Calculated properties

With PBEsol on HSE06 geometries, we obtain for fluorine at the oxygen position paired with titanium at the hafnium position in HfO<sub>2</sub> (hafnium oxide) (space group No. 29) (q = +2, S = 1/2, 3-fold coordinated O site with a mean Hf–O distance of 2.10 Å, approximate C1 symmetry) (remark: the electron may be partly the host's own) a summed spin population Σρ(F) of 0.00 electrons, a summed spin population Σρ(Hf) of -0.01 electrons, a summed spin population Σρ(O) of 1.04 electrons and a summed spin population Σρ(Ti) of -0.02 electrons.